At the r²SCAN on r²SCAN+rVV10 geometries level, reacted SiH4 (split into SiH3 (on Hf and O) and H (on Hf)) on clean monoclinic HfO2(001) surface (coverage 0.95 per nm²) (remark: the surface is metastable, as it has a lower form; other products may be lower) shows a change in the vacuum energy level from the adsorbate-free to the adsorbate-covered surface of -0.18 eV.

According to r²SCAN+rVV10 with HSE06 band edges, B on Bi's site in rhombohedral Bi2Te3 in R-3m (remark: a further charge may be stable; this method missed its lab check) has a sole stable charge state of 0.00 e.

At the RPBE level, Co(0001) with Pt on 1/4 of the lattice sites of the first layer (remark: the added element's arrangement is assumed) shows a d-band centroid of outermost-layer Co measured from the Fermi level of -1.44 eV and a d-band centroid of outermost-layer Pt measured from the Fermi level of -2.84 eV.

According to ωB97M-V//ωB97X-D3(BJ), the gas-phase dissociation (SiMe2OMe)2O⁻ (in loosely held pieces) → CH3OSi(CH3)2OSi(CH3)2OCH2 + H⁻ (parent molecule: 1,3-dimethoxytetramethyldisiloxane) (remark: not checked against measurements; the ion is at best metastable) has a dissociation energy (T = 0 K) of 2.87 eV.

At the DFT-HSE06 level, Fe on Si's site in β-Si3N4 in P63/m shows a shortest Fe–N separation, defect charge 0 of 1.81 Å, a Fe off-site displacement, q = 0 of 0.02 Å, a shortest Fe–N separation, defect charge -1 of 1.89 Å, a Fe off-site displacement, q = -1 of 0.06 Å, a shortest Fe–N separation, defect charge -2 of 1.94 Å and a Fe off-site displacement, q = -2 of 0.10 Å.

At the ωB97M-V//ωB97X-D3(BJ) level, the dissociation of SnCl3(OH)⁺ into SnCl3⁺ and OH in the gas phase (remark: not checked against measurements) shows a dissociation energy (T = 0 K) of 1.19 eV.

At the DFT-HSE06 level, Zn on Ge's site in rutile GeO2 in P42/mnm shows an emission bandwidth at 300 K for electron capture by a center of charge -1 of 0.58 eV.

According to LAK on r²SCAN geometries, an O atom (neighbours Zn at 1.95 Å (which has 4 O), Zn at 2.00 Å (4 O), In at 2.20 Å (4 O), In at 2.23 Å (6 O); 3.61 Å from the defect) at an O vacancy (charge +1; the missing O was bonded to 2 In and 2 Zn; nearest metals In at 1.8 Å, Zn at 2.0 Å, In at 2.6 Å, Zn at 3.0 Å and Zn at 3.0 Å) in amorphous oxide of In and Zn in the atomic ratio 1:2 (remark: a learned potential made the glass; this form is never the stable one in HSE06) has a s-orbital spin population in the atom's PAW sphere of 0.004 electrons and a p-electron spin moment of the atom within its PAW sphere of 0.071 electrons.